Q: What does GGA-PBEsol give for Zr4WC5 [R-3m] (-3% uniaxial strain along [0001])?
A: The density of states within about 0.2 eV of the Fermi level is 0.235 states/eV per atom, the energy relative to the unstrained cell is 14.06 meV/atom and the uniaxial stress, positive in tension is -12.29 GPa.

Task: estimate the rVV10 result for Ge2SbScTe5 [#156] (under biaxial strain of +3.6% in the (0001) plane, other dimensions fixed).
Answer: energy relative to the unstrained cell 21.71 meV/atom and mean in-plane stress, positive in tension 3.121 GPa

Task: estimate the SevenNet-l3i5+D3(BJ) (machine-learned potential) result for MgCdSe2 [#122].
Answer: formation energy -0.88 eV per atom

Task: estimate the PET-MAD-S 1.6 (machine-learned potential) result for Hf3ZrCN3 [Pmm2].
Answer: bulk modulus 218 GPa

Q: What does PET-OMat-S (machine-learned potential) give for AuCuSn2 [#187]?
A: The bulk modulus is 71 GPa.

Q: What does PBE+D3(BJ) give for In2CS [#156] (biaxially strained by -1% in the (0001) plane)?
A: The theoretical band gap is 0.00 eV.

Q: What does AM05 give for TaNi2 [I4/mmm]?
A: The density of states within about 0.2 eV of the Fermi level is 0.448 states/eV per atom and the mean Fermi velocity is 4.014 10⁵ m/s.

Q: What does PBE+D3(BJ) give for ZnSn3O4 [#107] (+2% uniaxial strain parallel to [001])?
A: The static dielectric constant is 15.9.

Task: estimate the GGA-PBE result for Fe7Ge4 [#187] (under biaxial strain of +1% in the (11-20) plane, other dimensions fixed).
Answer: density of states within about 0.4 eV of the Fermi level 0.836 states/eV per atom, spin polarisation near the Fermi level -32.16 %, largest spin moment on one atom 2.421 μB, energy relative to the unstrained cell 2.740 meV/atom and mean in-plane stress, positive in tension 3.140 GPa

Task: estimate the LDA result for hexagonal MnPtGa [P63/mmc] (no spin).
Answer: density of states within about 0.4 eV of the Fermi level 1.813 states/eV per atom

Q: What does PBE+U give for Sr8RuMn3O16 [#139]?
A: The net magnetic moment is 0.46 μB per atom.

Task: estimate the WC result for RuTi2 [#225].
Answer: formation energy -0.08 eV per atom